Computed values

## a Si vacancy near the interface of nitrided SiO2 on the polar faces of 4H-SiC, 0.6 Å into the 4H-SiC from interface 1, the Si face, (0001), of 4H-SiC against nitrided SiO2, at a site bonded to 3 C + 1 N
TASK results
remark: one site in one model; a metastable level in HSE06; a broken-symmetry spin state; the same calculation in HSE06 missed its lab check
ε(-1/-2) − E_VBM, 4H-SiC: 1.60 eV